DFT results

SiH₂ on a (2×2)-O overlayer at fcc hollows on Ir(111), θ_O = 1/4 ML (coverage 0.98 per nm², intact) was studied in rev-vdW-DF2 (remark: at best metastable, as a reacted form is lower in r2SCAN+rVV10; a bond of the surface opens), where its shortest bond from adsorbate Si to surface Ir equals 2.36 Å.